Within RPBE//rev-vdW-DF2, the reaction Cu(hfac)(cod)(g) + 7/6 [AlH(CH3)2]3(g) → CuAl2(s) + Al(hfac)(CH3)2(g) + 1/2 Al(CH3)3(g) + cod(g) + 7/2 CH4(g) (cod: 1,5-cyclooctadiene, hfac: hexafluoroacetylacetonate) (remark: this method missed its lab check, putting depositions too far uphill) is found to have a reaction energy (electronic) of -3.83 eV, a ΔG at 200 °C with each gas at 1 bar of -5.90 eV, a ΔG at 300 °C with each gas at 1 bar of -6.35 eV and a ΔG at 400 °C with each gas at 1 bar of -6.79 eV.
Within rev-vdW-DF2, the reaction MoCp2Cl2(g) + 5/4 (CH3)2NNH2(g) → Mo(s) + 7/4 CpH(g) + 5/4 CH3NCH2(g) + 5/4 HCN(g) + 2 HCl(g) (remark: this method missed its lab check, putting depositions too far uphill) is found to have a reaction energy (electronic) of 3.36 eV, a ΔG at 200 °C with each gas at 1 bar of -0.28 eV, a ΔG at 300 °C with each gas at 1 bar of -0.93 eV and a ΔG at 400 °C with each gas at 1 bar of -1.57 eV.
the reaction Ni(iPr-amd)2(g) + 3 AlH3(N(CH3)3)(g) → NiAl3(s) + 2 CH3CH(CH3)NC(CH3)NC(CH3)CH3(g) + 3 N(CH3)3(g) + 11/2 H2(g) (iPr-amd: N,N'-diisopropylacetamidinate) was studied in r2SCAN+rVV10//rev-vdW-DF2 (remark: this method missed its lab check, putting depositions too far uphill), where its reaction energy (electronic) equals -0.48 eV, its ΔG at 200 °C with each gas at 1 bar equals -5.16 eV, its ΔG at 300 °C with each gas at 1 bar equals -6.03 eV and its ΔG at 400 °C with each gas at 1 bar equals -6.91 eV.
the reaction Ru(C6H6)(chd)(g) + 12 NH3(g) → Ru(s) + 12 HCN(g) + 19 H2(g) (chd: 1,3-cyclohexadiene) was studied in RPBE//rev-vdW-DF2 (remark: this method missed its lab check, putting depositions too far uphill), where its reaction energy (electronic) equals 23.08 eV, its ΔG at 200 °C with each gas at 1 bar equals 6.98 eV, its ΔG at 300 °C with each gas at 1 bar equals 4.55 eV and its ΔG at 400 °C with each gas at 1 bar equals 2.06 eV.
Within optB88-vdW//rev-vdW-DF2, the reaction NiCp2(g) + SiH3CH3(g) → NiSi(s) + 5/3 CpH(g) + 2/3 CH2CHCCH(g) + 5/3 H2(g) (remark: this method missed its lab check, putting depositions too far uphill) is found to have a reaction energy (electronic) of 0.34 eV, a ΔG at 200 °C with each gas at 1 bar of -1.07 eV, a ΔG at 300 °C with each gas at 1 bar of -1.33 eV and a ΔG at 400 °C with each gas at 1 bar of -1.59 eV.
the gas-to-solid reaction forming one TiSi2(s) from TiCl4(g) and 8 SiH2I2(g), with 4 SiI4(g), 2 SiCl2(g) and 8 H2(g) as by-products was studied in r2SCAN+rVV10//rev-vdW-DF2 (remark: this method missed its lab check, putting depositions too far uphill), where its reaction energy (electronic) equals 3.39 eV, its ΔG at 200 °C with each gas at 1 bar equals 0.97 eV, its ΔG at 300 °C with each gas at 1 bar equals 0.53 eV and its ΔG at 400 °C with each gas at 1 bar equals 0.08 eV.
the reaction Co(CO)3(NO)(g) → Co(s) + 3 CO(g) + NO(g) was studied in RPBE//rev-vdW-DF2 (remark: this method missed its lab check, putting depositions too far uphill), where its reaction energy (electronic) equals 3.52 eV, its ΔG at 200 °C with each gas at 1 bar equals 1.32 eV, its ΔG at 300 °C with each gas at 1 bar equals 0.90 eV and its ΔG at 400 °C with each gas at 1 bar equals 0.49 eV.
the reaction 5 Ti(CH3)Cl3(g) + 18 SiH3N(CH3)2(g) → Ti5Si3(s) + 18 CH3NCH2(g) + 15 SiH3Cl(g) + 11 H2(g) + 5 CH4(g) was studied in RPBE//rev-vdW-DF2 (remark: this method missed its lab check, putting depositions too far uphill), where its reaction energy (electronic) equals 19.22 eV, its ΔG at 200 °C with each gas at 1 bar equals 0.34 eV, its ΔG at 300 °C with each gas at 1 bar equals -2.97 eV and its ΔG at 400 °C with each gas at 1 bar equals -6.29 eV.
the reaction W((CH3)3CN)2(N(CH3)2)2(g) + 5 chd(g) → W(s) + 5 cyclo[CH2CH2CH2CH2CHCH](g) + 2 CH3C(CH2)CH3(g) + 4 HCN(g) (chd: 1,3-cyclohexadiene) was studied in r2SCAN+rVV10//rev-vdW-DF2 (remark: this method missed its lab check, putting depositions too far uphill), where its reaction energy (electronic) equals 2.71 eV, its ΔG at 200 °C with each gas at 1 bar equals -1.16 eV, its ΔG at 300 °C with each gas at 1 bar equals -1.90 eV and its ΔG at 400 °C with each gas at 1 bar equals -2.63 eV.
the reaction Ni(CH2CHCH2)2(g) + 7 H2(g) → Ni(s) + 6 CH4(g) was studied in r2SCAN+rVV10//rev-vdW-DF2 (remark: this method missed its lab check, putting depositions too far uphill), where its reaction energy (electronic) equals -8.07 eV, its ΔG at 200 °C with each gas at 1 bar equals -6.04 eV, its ΔG at 300 °C with each gas at 1 bar equals -5.84 eV and its ΔG at 400 °C with each gas at 1 bar equals -5.61 eV.
Within optB88-vdW//rev-vdW-DF2, the reaction Rh(hfac)(CO)2(g) + 10 H2O(g) → Rh(s) + 7 CO2(g) + 15/2 H2(g) + 6 HF(g) (hfac: hexafluoroacetylacetonate) (remark: this method missed its lab check, putting depositions too far uphill) is found to have a reaction energy (electronic) of -0.47 eV, a ΔG at 200 °C with each gas at 1 bar of -7.57 eV, a ΔG at 300 °C with each gas at 1 bar of -8.72 eV and a ΔG at 400 °C with each gas at 1 bar of -9.89 eV.
the reaction Al(CH3CH(CH2)CH3)3(g) + Ru(EtCp)2(g) → RuAl(s) + 3 CH3C(CH2)CH3(g) + 14/3 CH3CCH(g) + 7/6 H2(g) was studied in RPBE//rev-vdW-DF2 (remark: this method missed its lab check, putting depositions too far uphill), where its reaction energy (electronic) equals 7.30 eV, its ΔG at 200 °C with each gas at 1 bar equals 0.87 eV, its ΔG at 300 °C with each gas at 1 bar equals -0.31 eV and its ΔG at 400 °C with each gas at 1 bar equals -1.48 eV.
the reaction MoH2Cp2(g) + 2 SiH3CH3(g) → MoSi2(s) + 12/5 CpH(g) + 24/5 H2(g) was studied in rev-vdW-DF2 (remark: this method missed its lab check, putting depositions too far uphill), where its reaction energy (electronic) equals 0.31 eV, its ΔG at 200 °C with each gas at 1 bar equals -2.35 eV, its ΔG at 300 °C with each gas at 1 bar equals -2.83 eV and its ΔG at 400 °C with each gas at 1 bar equals -3.31 eV.